We ran r2SCAN+rVV10 with HSE06 band edges on tetragonal CaMoO4 (001)/scheelite-type CaWO4 (001) and found that its E_v(CaMoO4) - E_v(CaWO4) is 0.0895 eV and its E_c(CaMoO4) - E_c(CaWO4) is -0.672 eV. We ran r2SCAN on Cu deposited on AlSb (001) and found that its interfacial energy per unit area (γ_int) is 0.825 J/m2. We ran r2SCAN on the (011) surface of CaZn2 (Imma) and found that its work function φ is 2.8 eV. We ran r2SCAN+rVV10 on the hexagonal C (0001)/rhombohedral AlF3 (0001) interface (remark: this method failed a lab check: work of separation) and found that its W_sep is 0.174 J/m2. When P63/mmc Mg(0001) on R-3 Zn2SiO4(11-20) is calculated with r2SCAN+rVV10 (remark: this method failed a lab check: work of separation), the W_sep is 1.82 J/m2. We ran a dielectric-dependent hybrid+SOC on the SrSn0.25Ti0.75O3/Y0.5Bi0.5ScO3 heterojunction (substrate: SrTiO3(001)) (remark: this method failed a lab check: barrier for electrons) and found that its E_c(Y0.5Bi0.5ScO3) - E_c(SrSn0.25Ti0.75O3) is 1.43 eV. When the ζ-Fe2N-type V2C (110)/tetragonal PtS (101) interface is calculated with r2SCAN+rVV10, the shortest nearest-neighbor distance across the interface is 2.20 angstrom and the interfacial dipole energy is -1.46 eV. We ran r2SCAN+rVV10 with HSE06 band edges on a tetragonal TaMoN (001)/cubic PbS (100) stack (remark: this method failed a lab check: a barrier's change between two metals on one substrate) and found that its Φ_Bp is 1.21 eV.